DFT results

Q: What does DFT-r2SCAN give for orthorhombic CdF8Na2Ti (Cmmm, #65)?
A: The formation energy is -3.16 eV per atom.

Task: estimate the DFT-r2SCAN result for trigonal Mg2Rh3Zr (P-3m1, #164).
Answer: formation energy -0.76 eV per atom

Task: estimate the DFT-r2SCAN result for monoclinic ordered BaPt3Sn0.5Si0.5 (C2/m, #12).
Answer: formation energy -0.81 eV per atom

Task: estimate the DFT-r2SCAN result for NpCoBeP2 (I-4m2).
Answer: formation energy -0.79 eV per atom

Q: What does DFT-r2SCAN give for Au6ZnIn (P4/mmm)?
A: The formation energy is -0.11 eV per atom.

Task: estimate the DFT-r2SCAN result for PbAlPuO6 (P-31c).
Answer: formation energy -2.31 eV per atom

Task: estimate the DFT-r2SCAN result for Mg2NF (R-3m).
Answer: formation energy -1.92 eV per atom

Task: estimate the DFT-r2SCAN result for YSc6S8 (Fm-3m).
Answer: formation energy -2.18 eV per atom

Task: estimate the DFT-r2SCAN result for Sr4PdAu2 (Cm).
Answer: formation energy -0.65 eV per atom

Task: estimate the r2SCAN+U result for monoclinic K4LiO8Pu3 (C2/m, #12).
Answer: formation energy -2.64 eV per atom

Q: What does r2SCAN+rVV10 give for triclinic Ca(BC4N4)2·3H2O (P-1, #2)?
A: The formation energy is -0.34 eV per atom.

Q: What does DFT-r2SCAN give for monoclinic As2CoMn2Rh (Pm, #6)?
A: The formation energy is -0.40 eV per atom.